First-principles data

tetragonal CrAu$_{12}$In$_3$ in P4/mmm, Cd$_{\mathrm{In}}$ (site 1 of 2), 1 in 6 by PBEsol → substitutional energy -0.10 eV
orthorhombic Au$_2$BrI in Cmme, I$_{\mathrm{Br}}$[0], 32-atom cell, from the pure elements by rVV10 → energy of formation -0.01 eV
monoclinic Mn$_2$FeCo in Cm by PBEsol → lattice parameter a 8.854 Å, b-axis lattice constant 2.432 Å, lattice parameter c 4.249 Å, mass per unit volume 9.299 g/cm^3, ⟨d$_{NN}$⟩ 2.385 Å, average bond length from Co to its 12 closest atoms 2.421 Å
orthorhombic MoCoNi$_2$Si$_5$ in Imm2, (0 1 0) surface, 3.8 Å film by PBEsol → D(E) averaged from about 0.2 eV below to about 0.2 eV above E$_F$ 0.766 states/eV per atom